Task: estimate the r²SCAN result for the tetragonal TaWSi4 (001) surface (space group P4/mmm).
Answer: specific surface energy 2.44 J/m2

Q: What does RPBE give for monoclinic HgSn3SbAs (space group P2_1/m) (remark: on (100))?
A: The electrochemical double layer capacitance per unit area at the RPBE level is 15.0 μF/cm² and the potential of zero charge (RPBE) is -0.68 V.

Q: What does r²SCAN give for the orthorhombic SmNbN2 (103) surface (space group Pnma)?
A: The vacuum work function is 2.59 eV.

Task: estimate the HSE06 result for Ba2ThHf6O16 (space group R-3).
Answer: calculated smallest direct band-gap energy E_g,dir 5.91 eV and calculated band gap with SOC 5.68 eV

Q: What does r²SCAN give for SmNiP (space group P63/mmc) (remark: 4f moments left out)?
A: The net spin moment is 0.00 μB/atom.

Task: estimate the HSE06 result for trigonal CaBeO2 (space group P3_121).
Answer: average volume per atom 10.5 Å^3/atom

Q: What does r2SCAN+rVV10 give for the monoclinic CaLa2PtO6 (11-1) surface (space group P2_1/c) (remark: may be polar)?
A: The specific surface energy is 1.63 J/m2.

Q: What does r²SCAN give for rhombohedral Tm2MoAl3 (space group R-3m)?
A: The volumetric mass density is 7.33 g cm⁻³, the formation energy with respect to competing phases is 5 meV per atom and the total DOS at the Fermi energy is 0.61 per eV per atom.